PET-OMat-S (machine-learned potential) run on (110) tetragonal ordered Rb0.5K0.5Br0.5I0.5 surface (#123), 14.1-Å-thick slab finished: γ_surf = 0.08 J m⁻²
DFT-PBE run on (100) orthorhombic sodium bismuth sulfide NaBiS2 surface (#43), 9.9-Å-thick slab finished: γ_surf = 0.55 J m⁻²
DFT-PBEsol run on (11-20) hexagonal barium platinum gold arsenide Ba2PtAuAs2 surface (#187), 4.4-Å-thick slab finished: γ_surf = 0.71 J m⁻²
DFT (LDA) run on Cd3ZnSe4 (P3m1), (11-20) surface, 4.2 Å film (remark: doubtful: it includes the strain energy of another functional's geometry) finished: γ_surf = 0.35 J m⁻²
DFT-PBEsol run on (10-10) anti-CdI2-type Ta2C surface, 13.4-Å-thick slab finished: γ_surf = 3.97 J m⁻²
DFT (LDA) run on (010) monoclinic ordered Sb2Te2.5Se0.5 surface (#8), 6.3-Å-thick slab (remark: doubtful: it includes the strain energy of another functional's geometry) finished: γ_surf = 0.58 J m⁻²
DFT-PBE run on rhombohedral CoRhAl4 intermetallic (#166), (11-20) face, 6.1-Å-thick slab finished: γ_surf = 1.43 J m⁻²
DFT-PBE run on Y2Sc2InN5 (I4/mmm), (110) surface, 9.5 Å film finished: γ_surf = 0.85 J m⁻²
DFT (LDA) run on (010) monoclinic ordered GeS0.2Te0.8 surface (#8), 4.1-Å-thick slab (remark: doubtful: it includes the strain energy of another functional's geometry) finished: γ_surf = 0.36 J m⁻²
PET-OMat-S (machine-learned potential) run on HfMoCN (P3m1), (11-20) surface, 4.5 Å film finished: γ_surf = 2.44 J m⁻²
DFT-PBEsol run on chalcopyrite CuInS2 (I-42d), (110) surface, 7.9 Å film (remark: doubtful: it includes the strain energy of another functional's geometry) finished: γ_surf = 0.49 J m⁻²
PW91 run on tetragonal Fe2Co3 intermetallic (#139), (001) face, 7.1-Å-thick slab (remark: doubtful: it includes the strain energy of another functional's geometry) finished: γ_surf = 2.66 J m⁻²
DFT-PBEsol run on (100) MnP-type IrSi surface, 8.3-Å-thick slab finished: γ_surf = 2.85 J m⁻²
DFT-PBEsol run on (11-20) trigonal GePbCSn surface (#156), 4.0-Å-thick slab finished: γ_surf = 0.50 J m⁻²
DFT (LDA) run on (100) tetragonal cobalt zirconium silicide Co2ZrSi2 surface (#139), 7.4-Å-thick slab (remark: doubtful: it includes the strain energy of another functional's geometry) finished: γ_surf = 3.04 J m⁻²
DFT-PBE run on In2GaP2As (Imm2), (100) surface, 4.2 Å film finished: γ_surf = 0.44 J m⁻²
DFT (r2SCAN) run on HfSn2 (P6222), (0001) surface, 10.1 Å film (remark: doubtful: it includes the strain energy of another functional's geometry) finished: γ_surf = 1.28 J m⁻²
MACE-MPA-0 (machine-learned potential) run on (11-20) delafossite LaCuO2 surface (#166), 5.8-Å-thick slab finished: γ_surf = 0.82 J m⁻²
PET-OMAD-S (machine-learned potential) run on (110) tetragonal TaMo2SbN2 surface (#99), 6.5-Å-thick slab finished: γ_surf = 1.19 J m⁻²
SevenNet-l3i5 (machine-learned potential) run on (100) polar orthorhombic ZrO2 surface, 7.8-Å-thick slab finished: γ_surf = 1.03 J m⁻² [experiment: ZrO2 (phase not stated): mean surface energy 0.6 J/m²]
DFT-PBEsol run on (010) orthorhombic ordered Ge0.5Si0.5O2 surface (#65), 12.3-Å-thick slab finished: γ_surf = 1.12 J m⁻²
DFT (r2SCAN) run on Ga2AlBAs4 (P3m1), (11-20) surface, 9.6 Å film (remark: doubtful: it includes the strain energy of another functional's geometry) finished: γ_surf = 0.47 J m⁻²
SCAN run on (11-20) trigonal Ga2AlPAs2 surface (#156), 7.9-Å-thick slab (remark: doubtful: it includes the strain energy of another functional's geometry) finished: γ_surf = 0.81 J m⁻²
DFT (r2SCAN) run on (10-10) rhombohedral tantalum niobium nitride TaNb2N3 surface (#155), 4.4-Å-thick slab finished: γ_surf = 3.31 J m⁻²